Simulation summary

Within HISS, near-interface B_Si in SiO₂/4H-SiC (polar faces) (1.5 Å into the amorphous SiO2 from interface 2, the C face, (000-1), of 4H-SiC against SiO2, at a site bonded to 1 C + 3 O) (remark: one site in one model; shallow levels aren't counted) is found to have an equilibrium charge state for EF = E_VBM of 4H-SiC of 1 e and a q at EF = E_CBM (4H-SiC) of -1 e.